Calculated properties

Calculations on Rb3SbSe3 (space group P2_13) with r2SCAN+rVV10 yield an average volume of rubidium atoms by Bader partitioning of 29.6 Å^3, an average volume of antimony atoms by Bader partitioning of 34.8 Å^3 and an average volume of selenium atoms by Bader partitioning of 44.4 Å^3. Calculations on Sr2Ti2SbAsOF2 (space group I4mm) with r2SCAN yield a Ti 3d orbital occupancy per atom of 2.7, an occupied Ti 3d band centre relative to the VBM of -2.43 eV, a Sb 5s orbital occupancy per atom of 1.7, an occupied Sb 5s band centre relative to the VBM of -9.32 eV, a Sb 5p orbital occupancy per atom of 4.2 and an occupied Sb 5p band centre relative to the VBM of -2.30 eV.